## Ta3Co7NiAl (P3m1, no. 156)
HSEsol results
remark: doubtful: the cell isn't fully relaxed
atomic volume: 13 A^3/atom